DFT results

Formula, Symmetry, Theory, Remark, net magnetic moment (non-collinear calculation) [μB per formula unit]
Fe2O(PO4), I41md, "r2SCAN+U, by a search for non-collinear orders", -, 0.00
cubic bismuth copper oxide (BiCuO3), Fd-3m, "r2SCAN+U, by a search for non-collinear orders", -, 0.00
monoclinic iron gallium vanadium oxide (Fe3GaVO8), Cm, "r2SCAN+U, by a search for non-collinear orders", -, 6.90
hexagonal copper iron rhodium oxide (CuFeRh2O5), P-6m2, "r2SCAN+U, by a search for non-collinear orders", -, 0.00
trigonal Ag7F27Fe3GaO3Zn7, P3, "r2SCAN, by a search for non-collinear orders", -, 0.00
Sm2MoMn3Ge4, P-4m2, "r2SCAN, by a search for non-collinear orders", 4f moments left out, 4.03
hexagonal CoFeGaO7Sc2, P63mc, "r2SCAN+U, by a search for non-collinear orders", -, 0.00
tetragonal F12Mn7O, P-4, "r2SCAN+U+rVV10, by a search for non-collinear orders", -, 0.00
rhombohedral iron tungsten oxide (Fe2WO6), R3m, "r2SCAN+U, by a search for non-collinear orders", -, 0.00
LaCu3AlTc3O12, P21/m, "r2SCAN+U, by a search for non-collinear orders", -, 1.79
cubic mercury ruthenium oxide (Hg2Ru2O7), Fd-3m, "r2SCAN+rVV10, by a search for non-collinear orders", -, 0.00
Cu2OsSbO6, R-3, "r2SCAN+U, by a search for non-collinear orders", -, 0.00
LiMn2FeO4, I-42m, "r2SCAN+U, by a search for non-collinear orders", -, 2.66
Cu3Be2O5, P42/mmc, "r2SCAN+U, by a search for non-collinear orders", -, 0.00
orthorhombic manganese iridium silicide (MnIrSi), Pnma, "LDA, by a search for non-collinear orders", -, 0.00
tetragonal Mn-Pd compound Mn3Pd, P-4m2, "r2SCAN, by a search for non-collinear orders", -, 0.00